Computed values

Calculations on a neutral platinum vacancy in As2 Ba1 Pt2 (space group I4/mmm, #139) (25-atom simulation cell, with respect to the elemental phases) with r²SCAN+SOC (remark: doubtful: it includes the strain energy of another functional's geometry) yield a formation energy of 1.1 eV. With PET-OMAD-S (machine-learned potential), we obtain for neutral interstitial germanium in Ge1 S4 Se1 Sn4 (space group Cm, #8) (30-atom simulation cell, with respect to the elemental phases) a formation energy of 1.5 eV. With PET-MAD-S 1.6 (machine-learned potential), we obtain for a neutral palladium-on-zinc antisite (next to 4 Pd and 4 Zn) in Pd1 Ti1 Zn2 (space group F-43m, #216) (32-atom simulation cell, with respect to the elemental phases) a formation energy of -0.1 eV. With DFT-HSE06, we obtain for a neutral Sb vacancy in InSbGeTe4 (space group R3m) (28-atom cell, from the pure elements) (remark: doubtful: it includes the strain energy of another functional's geometry) a formation energy of 1.6 eV.